First-principles data

Ag3Hg2In3Te8 (P-4) by r²SCAN+rVV10 (remark: without LO-TO splitting) -> top zone-centre optical mode 172 cm⁻¹
USb (Pm-3m) by r²SCAN+rVV10 (remark: without LO-TO splitting) -> top zone-centre optical mode 114 cm⁻¹
InSr3N3 (P6_3/m) by r2SCAN (remark: without LO-TO splitting) -> top zone-centre optical mode 544 cm⁻¹
Ni2B (I4/mcm) by r2SCAN (remark: without LO-TO splitting) -> top zone-centre optical mode 498 cm⁻¹
ordered Mg0.25Cd0.75O (P-43m) by r2SCAN (remark: without LO-TO splitting) -> top zone-centre optical mode 504 cm⁻¹
MoGd2O6 (I-42m) by r2SCAN (remark: without LO-TO splitting) -> top zone-centre optical mode 959 cm⁻¹
LiCsN2H4S2O6 (P-1) by r2SCAN (remark: without LO-TO splitting) -> top zone-centre optical mode 3477 cm⁻¹
K2SmP2S7 (C2) by r²SCAN+rVV10 (remark: without LO-TO splitting) -> top zone-centre optical mode 634 cm⁻¹
Cr2Ca3O8 (C2) by r²SCAN+U (remark: without LO-TO splitting) -> top zone-centre optical mode 879 cm⁻¹
K2UBr5 (Pnma) by r²SCAN+U (remark: without LO-TO splitting) -> top zone-centre optical mode 159 cm⁻¹
U2Cs2O7 (C2/m) by r2SCAN (remark: without LO-TO splitting) -> top zone-centre optical mode 772 cm⁻¹
MoW2Te6 (P3m1) by r²SCAN+rVV10 (remark: without LO-TO splitting) -> top zone-centre optical mode 293 cm⁻¹
Ca2SnS4 (Cmmm) by r²SCAN+rVV10 (remark: without LO-TO splitting) -> top zone-centre optical mode 303 cm⁻¹
Ba2TaVO6 (I4/mmm) by r²SCAN+U (remark: without LO-TO splitting) -> top zone-centre optical mode 791 cm⁻¹
Al5As3Se3 (Pmm2) by r2SCAN (remark: without LO-TO splitting) -> top zone-centre optical mode 425 cm⁻¹
SrCaGa2N2 (P4mm) by r2SCAN (remark: without LO-TO splitting) -> top zone-centre optical mode 716 cm⁻¹